monoclinic tantalum vanadium telluride Ta2VTe6 (space group No. 12) was studied in r2SCAN+rVV10, where its elastic stiffness constant C11 equals 35.8 GPa, its elastic stiffness constant C12 equals 20.3 GPa, its elastic stiffness constant C13 equals 22.0 GPa, its elastic stiffness constant C22 equals 91.3 GPa, its elastic stiffness constant C23 equals 15.4 GPa and its elastic stiffness constant C33 equals 72.3 GPa.
Mg5Cu (space group P4/mmm) was studied in DFT-r2SCAN, where its elastic stiffness constant C11 equals 79.1 GPa, its elastic stiffness constant C12 equals 27.1 GPa, its elastic stiffness constant C13 equals 38.3 GPa, its elastic stiffness constant C33 equals 52.4 GPa, its elastic stiffness constant C44 equals 35.5 GPa and its elastic stiffness constant C66 equals 28.2 GPa.
Within DFT-r2SCAN, hexagonal intermetallic SmMgGa (space group No. 189) is found to have an elastic stiffness constant C11 of 114 GPa, an elastic stiffness constant C12 of 28.9 GPa, an elastic stiffness constant C13 of 39.9 GPa, an elastic stiffness constant C33 of 111 GPa and an elastic stiffness constant C44 of 64.0 GPa.
monoclinic intermetallic Pt2Cu3Zn4 (space group No. 12) was studied in DFT-r2SCAN, where its elastic stiffness constant C11 equals 234 GPa, its elastic stiffness constant C12 equals 146 GPa, its elastic stiffness constant C13 equals 113 GPa, its elastic stiffness constant C22 equals 205 GPa, its elastic stiffness constant C23 equals 139 GPa and its elastic stiffness constant C33 equals 230 GPa.
Within DFT-r2SCAN, trigonal SrGeRuO6 (space group No. 163) is found to have an elastic stiffness constant C11 of 222 GPa, an elastic stiffness constant C12 of 127 GPa, an elastic stiffness constant C13 of 57.2 GPa, an elastic stiffness constant C33 of 115 GPa, an elastic stiffness constant C44 of 38.5 GPa and an elastic stiffness constant C15 of 22.7 GPa.
Within DFT-r2SCAN, Bi6NbO12 (space group R-3) is found to have an elastic stiffness constant C15 of -5.3 GPa.
hexagonal Y4SiN3 (space group No. 194) was studied in DFT-r2SCAN, where its elastic stiffness constant C11 equals 253 GPa, its elastic stiffness constant C12 equals 72.8 GPa, its elastic stiffness constant C13 equals 75.7 GPa, its elastic stiffness constant C33 equals 263 GPa and its elastic stiffness constant C44 equals 97.2 GPa.
Within DFT-r2SCAN, tetragonal intermetallic La2MgRh3Ga4 (space group No. 115) is found to have an elastic stiffness constant C11 of 105 GPa, an elastic stiffness constant C12 of 98.1 GPa, an elastic stiffness constant C13 of 93.3 GPa, an elastic stiffness constant C33 of 138 GPa, an elastic stiffness constant C44 of 39.8 GPa and an elastic stiffness constant C66 of 10.7 GPa.